First-principles data

According to r2SCAN meta-GGA, an electron trapped by its own lattice distortion in brannerite-type CdV2O6 (C2/m, #12) has an E_trap of 0.32 eV, a trap level below the conduction band edge of 0.90 eV, a lattice distortion energy of 0.58 eV and an activation energy for hopping of 0.11 eV.
According to r²SCAN+rVV10, a self-trapped hole polaron in C20H10F2N2O2 (P-1, #2) has an E_trap of 0.28 eV, a trap level above the valence band edge of 0.62 eV and a lattice distortion energy of 0.34 eV.